We ran transition-state theory on optB88-vdW//r2SCAN+rVV10 on the reaction [CH3O3S]* + Hf(NMe2)4 → NMe2* + [CH3O3S]Hf(NMe2)3 (Hf(NMe2)4 = tetrakis(dimethylamido)hafnium) at a full inhibitor layer of methanesulfonic acid (bound by MeSO3H + OH* → CH3SO3* + H2O; 3.4 per nm²) on a-SiO<sub>2</sub> slab with 4.1 surface OH per nm² (1.45 nm² supercell, gas pressure 10 Pa) (remark: not checked against measurements; one patch of a glass that a learned potential made; the separated products may be too high; the slab has a lower form; with estimated vibrations) and found that its activation energy from the local Arrhenius slope for gaseous product desorption at 250 °C is 1.15 eV and its common logarithm of k<sub>des</sub> in s⁻¹ for the volatile product at 250 °C is 10.0.